Simulation summary

orthorhombic Ru5AuGa6 (Immm, No. 71), point defect v_Ga× (next to 1 Au, 6 Ga and 7 Ru), 24-atom cell | r²SCAN+SOC | N(E) within ~0.4 eV of EF 0.740 states/eV per atom
tetragonal RuPd8 (I4/mmm, No. 139) | vdW-DF2 | N(E) within ~0.4 eV of EF 1.475 states/eV per atom | spin polarization near EF -6.82 % | maximum spin magnetic moment on a single atom 2.196 μB
tetragonal Ag4Cu(100) surface (I4/m, No. 87), 9.5 Å film | vdW-DF-C09 (remark: doubtful) | N(E) within ~0.2 eV of EF 0.259 states/eV per atom
SrSnS2 (Pmn21), (100) surface, 4.1 Å film | HSE06 | CBM depth below vacuum 2.21 eV
Hf3C2Sb (P63/mmc), neutral Sb-on-Hf antisite (3-fold site), 48-atom cell | r²SCAN+D3(BJ)+SOC | N(E) within ~0.4 eV of EF 0.325 states/eV per atom
monoclinic Mg3Cd2Zn3S8 (Pm, No. 6), point defect In_Mg (site 3 of 3), 1 in 6 | PBEsol (remark: doubtful: the moment doesn't fit the electron count, so bands are partly filled on this k-mesh) | total magnetization of the cell 0.556 μB | maximum spin magnetic moment on a single atom 0.115 μB
monoclinic PdNb2S6 (C2/m, No. 12) | rev-vdW-DF2 | N(E) within ~0.2 eV of EF 0.161 states/eV per atom
trigonal In6N3PAs2 (P31m, No. 157) | SevenNet-l3i5 (machine-learned potential) | bulk modulus B 72 GPa
orthorhombic Pb2CdSe2Te (Immm, No. 71) | MACE-MPA-0 (machine-learned potential) | volume per atom 29.6 A^3/atom
rhombohedral Ti2WC2 (R3m, No. 160), point defect Nb_Ti (3-fold site), 1 in 14 | r²SCAN | lattice parameter along the a axis 3.043 Å | unit-cell edge length c 21.79 Å | average nearest-neighbor distance at the 3-coordinate dopant site 2.118 Å | ΔV/V (per-atom volumes) 0.475 %
tetragonal lithium tellurate (Li2TeO4) (P4122, No. 91) | PBEsol | low-frequency dielectric constant 9.0
monoclinic V3WCr(001) surface (C2/m, No. 12), 11.7 Å film | r²SCAN+rVV10 | work function Φ 3.87 eV
orthorhombic VWIr2 (Imma, No. 74) | r²SCAN | volume per atom 14.4 A^3/atom
trigonal Ta3TiV2C6 (P3m1, No. 156), point defect Va_Ti×, 48-atom cell | r²SCAN | N(E) within ~0.4 eV of EF 0.328 states/eV per atom
Cd7ZnS5Se3 (P3m1), I substituting for Se (site 1 of 3), 1 in 9 | r²SCAN | ΔE_sub 1.37 eV
tetragonal Ba2SrGa(110) surface (P4/mmm, No. 123), 8.7 Å film | HSE06 | work function Φ 2.65 eV
Ba2Sr3Au2O8 (Fmm2) | HSE06 (remark: doubtful: two programs disagree under PBEsol) | volumetric mass density 7.290 g/cm³
trigonal Sn3P2Se6 (P-3, No. 147) | PBEsol | ΔHf -0.20 eV per atom
triclinic Cr5NiS8 (P-1, No. 2) | r²SCAN (remark: not the ground state) | N(E) within ~0.4 eV of EF 0.287 states/eV per atom | spin polarization near EF 0.91 % | maximum spin magnetic moment on a single atom 3.140 μB
tetragonal Mg3TaPd4 (P4/mmm, No. 123) | PBEsol | lowest zone-center optical phonon frequency (negative if imaginary) 59.78 cm-1
Cs2Zn3Cd5P2As4 (Fmm2) | N12 (remark: doubtful: the cell and its end members may not have kept one structure) | mixing energy relative to CsZn4PAs2 and CsCd4PAs2 in the P4/mmm structure 30.94 meV atom⁻¹
orthorhombic HfWSi (Pnma, No. 62), point defect Li_W, 1 in 8 | LDA (remark: doubtful: it includes the strain energy of another functional's geometry) | ΔE_sub 0.81 eV
CdTiTeO6 (P312), (11-20) surface, 7.7 Å film | HSE06 | ionization energy 8.43 eV
rhombohedral RhTe6Cl3 (R-3c, No. 167), point defect Te_i×, 40-atom cell, from the pure elements | rVV10 | formation enthalpy 1.05 eV